Compound, Space group, Case, Functional, Result, measured
SnSi₇, P4̄3m, -0.5% biaxial strain in the (001) plane, DFT (PBE), lowest zone-center optical phonon frequency (negative if imaginary) 94.82 cm-1, -
NaInI2O6, Pc, +1.5% biaxial strain in the (001) plane, DFT (PBEsol), computed minimum direct band gap 1.068 eV, -
rutile hafnium oxide, P4₂/mnm, -, DFT (PBEsol), computed band gap 3.8 eV, HfO2 (phase not stated): band gap 5.5 eV (approximate)
CoNi₇SiGe₇, Cm, +1.5% biaxial strain in the (100) plane, DFT (PBEsol), longest Ni–neighbour distance in the first coordination sphere 2.887 Å; perpendicular strain ε⊥ along the (100) normal -1.633 %, -